## gaseous Rh(N2), name: (dinitrogen)rhodium
ωB97M-V//ωB97X-D3(BJ) results
Rh 4d character of the vertically ionized orbital: 71 %
Rh 5s character of the vertically ionized orbital: 23 %
rms radius of the orbital vacated by ionization without geometry relaxation: 1.3 Å

## gaseous RhCl(OH), name: chloro(hydroxo)rhodium
ωB97M-V//ωB97X-D3(BJ) results
Rh 4d character of the vertically ionized orbital: 100 %
rms radius of the orbital vacated by ionization without geometry relaxation: 0.9 Å

## gaseous Rh(iPr-amd), name: (N,N'-diisopropylacetamidinato)rhodium
ωB97M-V//ωB97X-D3(BJ) results
remark: a ground state's spin is unsure; spin-contaminated
Rh 4d character of the vertically ionized orbital: 83 %
Rh 5s character of the vertically ionized orbital: 8 %
N 2p character of the vertically ionized orbital: 6 %
rms radius of the orbital vacated by ionization without geometry relaxation: 1.3 Å